formula & space group & experimental value & theory & energy of formation [eV per atom] \\
\hline
CrB-type RhTh & - & formation enthalpy -232.6 kJ/mol (orthorhombic, 298 K) & PBE & -0.9 \\
AgPt$_2$Sn$_2$ & P$\bar{3}$m1, trigonal & - & r²SCAN & -0.4 \\
B$_2$Ir$_2$Zn & I4/mmm, tetragonal & - & r²SCAN & -0.2 \\
BaGe$_4$O$_9$ & P$\bar{6}$c2, hexagonal & - & r²SCAN & -2.1 \\
LaMg$_2$Sc & Fm$\bar{3}$m, cubic & - & r²SCAN & -0.1 \\
CaGe$_2$Ni$_2$ & I4/mmm, tetragonal & - & r²SCAN & -0.6 \\
K2SiCl6 & Fm-3m & - & r2SCAN+rVV10 & -1.8 \\
Br$_6$Na$_3$Y & C2/m, monoclinic & - & r2SCAN+rVV10 & -1.9 \\